We ran r2SCAN+U on double perovskite Tl2NiMnO6 and found that its atomic volume is 11 Å³/atom. When TiBe (Cmcm, no. 63) is calculated with r2SCAN, the atomic volume is 13 Å³/atom. When Y7In3C2 (Cmmm, no. 65) is calculated with r2SCAN, the atomic volume is 24 Å³/atom. We ran r2SCAN on Zr2Ge2SbTe (P21/m, no. 11) and found that its atomic volume is 21 Å³/atom.